First-principles data

Calculations on the gas-phase insertion reaction of SiF$_2$ with Ti(CH$_3$)Cl$_3$ giving Ti(SiF$_2$CH$_3$)Cl$_3$ with ωB97X-D3(BJ) yield a Ti-C distance (reacting bond in the first reactant) of 2.01 Å, a Ti-C Mayer bond order (reacting bond in the first reactant) of 1.20 and a Hirshfeld charge on the Ti in the first reactant of 0.45 e.